{"formula": "Al1 Ga2 Pt2 Zn2", "sg": "R-3m", "xc": "DFT-LDA", "density of states within about 0.2 eV of the Fermi level [states/eV per atom]": 0.312}
{"formula": "ordered ZnGa0.5Al1.5O4", "sg": "R-3m", "case": "+2.4% biaxial strain parallel to (0001), zero out-of-plane strain", "xc": "HSE06+BSE", "refractive index at 589 nm with excitons": 1.912}
{"formula": "chromium diselenide (CrSe2)", "sg": "R-3m", "xc": "r2SCAN+rVV10", "volume [Å³ per atom]": 20.8}
{"formula": "Mn1 Sn1", "sg": "P213", "xc": "PET-OMat-S (machine-learned potential)", "remark": "without LO-TO splitting", "highest zone-center phonon [cm⁻¹]": 214}